Pd3Se [Immm, no. 71] | r²SCAN | L* (CIELAB colour): 80 | colour parameter a*: -1 | CIE b*: -1 | chroma C*: 2
EuTl2 [P6_3/mmc, no. 194] | r²SCAN | L* (CIELAB colour): 85 | colour parameter a*: -1 | CIE b*: 3 | chroma C*: 3
Th2B2C3 [Pnnm, no. 58] | r²SCAN | L* (CIELAB colour): 70 | colour parameter a*: -5 | CIE b*: 7 | chroma C*: 9
TlInS [P2_1/m, no. 11] | r2SCAN+rVV10 | L* (CIELAB colour): 73 | colour parameter a*: 0.00 | CIE b*: 7 | chroma C*: 7
La3Au2Ge2 [C2/m, no. 12] | r²SCAN | L* (CIELAB colour): 75 | colour parameter a*: -1 | CIE b*: 5 | chroma C*: 5
Ba3InGaSi2 [Imm2] | r²SCAN | L* (CIELAB colour): 70 | colour parameter a*: 1 | CIE b*: -3 | chroma C*: 3
Pt3Ga2Ge [P21/m] | r²SCAN | L* (CIELAB colour): 78 | colour parameter a*: 2 | CIE b*: 3 | chroma C*: 3
Nb3PN [Cmcm, no. 63] | r²SCAN | L* (CIELAB colour): 79 | colour parameter a*: 1 | CIE b*: -1 | chroma C*: 1
HfV6Ge6 [P6/mmm] | r²SCAN | L* (CIELAB colour): 75 | colour parameter a*: 1 | CIE b*: 3 | chroma C*: 3
ZrIn3 [I4/mmm, no. 139] | r²SCAN | L* (CIELAB colour): 82 | colour parameter a*: -1 | CIE b*: 0.00 | chroma C*: 1
La3Cu9Zn2 [Immm, no. 71] | r²SCAN | L* (CIELAB colour): 82 | colour parameter a*: 1 | CIE b*: 7 | chroma C*: 7
Ca2BiAs2 [P4/mbm, no. 127] | r2SCAN+rVV10 | L* (CIELAB colour): 74 | colour parameter a*: 0.00 | CIE b*: -4 | chroma C*: 4
La4RuPt [C2/c, no. 15] | r²SCAN | L* (CIELAB colour): 73 | colour parameter a*: -1 | CIE b*: 1 | chroma C*: 1
NbRhSi [Pnma, no. 62] | r²SCAN | L* (CIELAB colour): 79 | colour parameter a*: 1 | CIE b*: 3 | chroma C*: 3
Ca4Cu4Si3 [Cmcm, no. 63] | r²SCAN | L* (CIELAB colour): 79 | colour parameter a*: -2 | CIE b*: 6 | chroma C*: 6
La4AuC [C2/c, no. 15] | r²SCAN | L* (CIELAB colour): 78 | colour parameter a*: -1 | CIE b*: 3 | chroma C*: 3